DFT results

α-Al2O3, Al vacancy adjacent to a substitutional Cl impurity at the O site (VAl–ClO), charge +1, spin 1/2, about C1 symmetry, nucleus: Al with 6 O at 1.80 to 1.98 Å, 1.92 Å from the atom with the most spin
functional: HSE06
remark: the ground state is unsure; the isotropic part lacks core polarization
isotropic hyperfine parameter a for ²⁷Al: -14.2 MHz
axial hyperfine coupling constant b of ²⁷Al with A∥ = a + 2b: 0.81 MHz

2H-AlN, Al-on-N antisite defect (AlN), charge 0, spin 1, about C3v symmetry, nucleus: Al with 4 N at 1.87 to 1.90 Å, 4.88 Å from the atom with the most spin, mean of 6 alike
functional: HSE06
remark: the isotropic part lacks core polarization
isotropic hyperfine parameter a for ²⁷Al: 6.92 MHz
axial hyperfine coupling constant b of ²⁷Al with A∥ = a + 2b: 0.80 MHz